First-principles data

With HSE06 on r2SCAN geometries, we obtain for an O atom (bonded to 4 Zn at 1.96 to 2.01 Å) in amorphous InGaZnO4 of low density (5.53 g/cm³) (defect-free, quenched sample 6) (remark: such values missed their lab check; a learned potential made the glass) a ¹⁷O quadrupole coupling constant (C_Q) of 1.53 MHz.